Computed values

compound  case  method  remark  result
gaseous PCl2(NHtBu)⁻  doublet, in loosely held pieces, anion of: (tert-butylamino)dichlorophosphine  ωB97X-D3(BJ)  -  zero point energy (ZPE) 3.849 eV
gaseous InMe2⁺  singlet, cation of: dimethylindium  ωB97X-D3(BJ)  -  zero point energy (ZPE) 1.965 eV
gaseous SiHI2⁻  singlet, anion of: diiodosilyl radical  ωB97X-D3(BJ)  -  zero point energy (ZPE) 0.253 eV
gaseous AlCl2(NiPr2)⁻  doublet, anion of: dichloro(diisopropylamido)aluminium  ωB97X-D3(BJ)  -  zero point energy (ZPE) 5.392 eV
gaseous RhClBr⁺  triplet, cation of: bromochlororhodium  ωB97X-D3(BJ)  a ground state's spin is unsure  zero point energy (ZPE) 0.059 eV
gaseous MoFCl3⁺  doublet, cation of: trichlorofluoromolybdenum  ωB97X-D3(BJ)  -  zero point energy (ZPE) 0.184 eV; harmonic frequency of the softest vibrational mode 94 cm⁻¹; maximum harmonic wavenumber ν̃_max 796 cm⁻¹
gaseous Zn(OAc)  name: (acetato)zinc  ωB97X-D3(BJ)  -  zero point energy (ZPE) 1.390 eV; harmonic frequency of the softest vibrational mode 36 cm⁻¹; maximum harmonic wavenumber ν̃_max 3196 cm⁻¹
gaseous CuF2⁻  singlet, anion of: copper difluoride  ωB97X-D3(BJ)  -  zero point energy (ZPE) 0.086 eV
gaseous GeFBr3⁺  doublet, cation of: tribromofluorogermane  ωB97X-D3(BJ)  -  zero point energy (ZPE) 0.147 eV; harmonic frequency of the softest vibrational mode 73 cm⁻¹; maximum harmonic wavenumber ν̃_max 796 cm⁻¹
gaseous GeCl4(NMe3)⁺  doublet, in loosely held pieces, cation of: tetrachloro(trimethylamine)germanium  ωB97X-D3(BJ)  -  zero point energy (ZPE) 3.443 eV
gaseous MoCp2(OMe)⁺  singlet, cation of: bis(cyclopentadienyl)(methoxo)molybdenum  ωB97X-D3(BJ)  -  zero point energy (ZPE) 5.866 eV
gaseous CrCp2⁺  quartet, cation of: bis(cyclopentadienyl)chromium  ωB97X-D3(BJ)  -  zero point energy (ZPE) 4.669 eV